{"formula": "InMoNb2", "sg": "P4/mmm", "xc": "r2SCAN", "electrons per atom (filled shells, Nb 4d)": 4.2, "band centre from the Fermi level (filled shells, Nb 4d) [eV]": -2.37, "electrons per atom (filled shells, Mo 4d)": 5.2, "band centre from the Fermi level (filled shells, Mo 4d) [eV]": -2.52, "electrons per atom (filled shells, In 5s)": 1.0, "band centre from the Fermi level (filled shells, In 5s) [eV]": -6.66}
{"formula": "Au3CuLa2Si4", "sg": "P-4m2", "xc": "r2SCAN", "mean interband ε2 from 800 to 2500 nm": 27}
{"formula": "CoIr8", "sg": "I4/mmm", "xc": "r2SCAN", "states at Fermi level with spin-orbit coupling [per eV per atom]": 0.92, "cohesive energy with spin-orbit coupling [eV/atom]": 6.18}
{"formula": "C-type Lu2O3", "xc": "r2SCAN shifted to the HSE06 gap", "refractive index at long wavelengths": 1.93, "electronic permittivity": 3.73, "refractive index at 589 nm": 1.96, "Abbe number": 48, "onset of direct absorption at 1 per μm [eV]": 5.39, "calculated onset above band gap [eV]": 0.03, "observed": "refractive index 1.927 (C, at 589 nm), electronic permittivity 4"}
{"formula": "Mg2Rh3Sn2", "sg": "R3m", "xc": "r2SCAN", "calculated band gap with spin-orbit coupling [eV]": 0.00}
{"formula": "LaMnCuSi2", "sg": "I-4m2", "xc": "r2SCAN", "nearest neighbours (Cu–Si) [Å]": 2.47, "nearest neighbours (Mn–Si) [Å]": 2.47, "nearest neighbours (Si–Si) [Å]": 2.47, "nearest neighbours (La–Si) [Å]": 3.20}
{"formula": "La2SbTe", "sg": "Pmmn", "xc": "r2SCAN+rVV10", "colour CIELAB (L*)": 62, "colour CIELAB (a*)": -2, "colour CIELAB (b*)": -2, "colour CIELAB (C*)": 3}
{"formula": "ClGaO2Sn", "sg": "P2_1/m", "xc": "r2SCAN+rVV10", "field gradient Vzz (Cl) [×10²¹ V/m²]": 17.3, "field gradient's asymmetry (Cl)": 0.15, "quadrupole coupling size (Cl) [MHz]": 34.2, "highest NQR line (Cl) [MHz]": 17.2}
{"formula": "Ba2H18Mg7", "sg": "P-1", "xc": "r2SCAN", "electron density of states mass [m_e]": 1.8, "effective density of conduction states at 300 K [per cm³]": 6.2e+19, "distance to the next conduction band [eV]": 0.03, "hole mass [m_e]": 1.6, "hole density of states mass [m_e]": 1.8, "effective density of valence states at 300 K [per cm³]": 6.1e+19}
{"formula": "Ga3GeIr4Y2", "sg": "P-4m2", "xc": "r2SCAN", "elastic constant (C11) [GPa]": 206, "elastic constant (C12) [GPa]": 129, "elastic constant (C13) [GPa]": 138, "elastic constant (C33) [GPa]": 208, "elastic constant (C44) [GPa]": 27.3, "elastic constant (C66) [GPa]": 37.8}
{"formula": "S4Ta", "sg": "C2/c", "xc": "r2SCAN+rVV10", "distance to the next valence band [eV]": 0.98}
{"formula": "KBe4SbO7", "sg": "P63mc", "xc": "r2SCAN", "hole mass (in the ab plane) [m_e]": 7.5, "hole mass (along c) [m_e]": 2.2}